compound & symmetry & case & method & result \\
\hline
Cu$_6$GaBi & P$\bar{6}$m2 & -1% equibiaxial strain in (0001) & PET-OMat-S (machine-learned potential) & elastic strain energy 0.895 meV/atom; mean in-plane stress σ$_∥$ (positive = tensile) -1.000 GPa \\
ordered Ge$_{0.75}$Si$_{0.25}$ & P3m1 & under +1.8% shear between [1$\bar{1}$00] and [0001] & Tersoff (force field) & elastic strain energy 1.161 meV/atom; σ$_{shear}$ 0.941 GPa \\
Pb$_2$SnSSe$_2$ & Immm & uniaxial [100] strain of +1.5%, laterally clamped & GGA-PBE & elastic strain energy 1.683 meV/atom; uniaxial tensile stress (negative in compression) 1.245 GPa \\
Cd2STe & P3m1 & +4.5% biaxial strain in the (0001) plane & GGA-PBEsol & elastic strain energy 26.52 meV/atom; mean in-plane stress σ$_∥$ (positive = tensile) 3.204 GPa \\
KLaTi$_2$O$_6$ & P4/mmm & +1% equibiaxial strain in (001) & PET-OMAD-S (machine-learned potential) & elastic strain energy -0.238 meV/atom; mean in-plane stress σ$_∥$ (positive = tensile) 3.262 GPa \\
ordered Zr$_{0.5}$Ti$_{0.5}$S$_2$ & P$\bar{3}$m1 & +1.2% equibiaxial strain in (0001) & MACE-MPA-0+D3(BJ) (machine-learned potential) & elastic strain energy 3.066 meV/atom; mean in-plane stress σ$_∥$ (positive = tensile) 1.937 GPa \\
InGa3Se3S & P3m1 & +2.4% biaxial strain in the (0001) plane & SevenNet-l3i5+D3(BJ) (machine-learned potential) & elastic strain energy 8.770 meV/atom; mean in-plane stress σ$_∥$ (positive = tensile) 2.245 GPa \\
ordered Si$_{0.5}$Ge$_{0.5}$ & R$\bar{3}$m & +2% uniaxial deformation along [11$\bar{2}$0] & GGA-PBE & elastic strain energy 3.601 meV/atom; uniaxial tensile stress (negative in compression) 2.605 GPa \\
Co$_2$NiSi$_6$ & I4/mmm & uniaxial [110] strain of +2%, laterally clamped & GFN1-xTB (tight binding) & elastic strain energy 2.617 meV/atom; uniaxial tensile stress (negative in compression) 2.867 GPa \\
wurtzite LiF & P6$_3$mc & biaxially strained by +2% in the (11$\bar{2}$0) plane, cell otherwise fixed & WC & elastic strain energy 2.069 meV/atom; mean in-plane stress σ$_∥$ (positive = tensile) 2.076 GPa \\
BaYCuCoO5 & P4mm & +1% uniaxial strain along [100] & CHGNet 0.3.0 (machine-learned potential) & elastic strain energy 0.414 meV/atom; uniaxial tensile stress (negative in compression) 0.963 GPa \\
SiC & P$\bar{6}$m2 & +2.4% equibiaxial strain in (0001) & GFN1-xTB (tight binding) & elastic strain energy 32.41 meV/atom; mean in-plane stress σ$_∥$ (positive = tensile) 12.88 GPa \\
rutile GeO$_2$ & P4$_2$/mnm & -1% equibiaxial strain in (100) & MACE-MPA-0 (machine-learned potential) & elastic strain energy 2.252 meV/atom; mean in-plane stress σ$_∥$ (positive = tensile) -3.691 GPa \\
Zr2TiSnS8 & C2/m & +2.4% biaxial strain in the (100) plane, other dimensions held & DFT-LDA & elastic strain energy 7.573 meV/atom; mean in-plane stress σ$_∥$ (positive = tensile) 2.297 GPa \\
ordered Sc$_{0.8}$In$_{0.2}$N & Immm & +3% equibiaxial strain in (001) & MACE-MPA-0+D3(BJ) (machine-learned potential) & elastic strain energy 28.67 meV/atom; mean in-plane stress σ$_∥$ (positive = tensile) 12.82 GPa \\
TiVO$_4$ & P$\bar{4}$2$_1$m & uniaxial [110] strain of +3%, laterally clamped & SevenNet-l3i5 (machine-learned potential) & elastic strain energy 11.05 meV/atom; uniaxial tensile stress (negative in compression) 10.23 GPa \\